[SevenNet-0 (machine-learned potential)] CuPt-ordered InGaSb2 [R3m], +2.4% uniaxial strain along [0001]: volume = 33.5 Å³/atom
[r2SCAN] KNbO6SrZr [P4/nmm, no. 129], +2.25% biaxial strain in the (001) plane (remark: doubtful): hole eff. mass (directional harmonic avg.) = 1.664 mₑ
[PET-OMat-S (machine-learned potential)] ordered Na0.5Li0.5InTe [P-3m1, no. 164]: lowest zone-center optical phonon frequency (negative if imaginary) = 54.34 cm^-1
[PET-MAD-S 1.6 (machine-learned potential)] TaW6 [I4/mmm, no. 139]: bulk elastic modulus = 219 GPa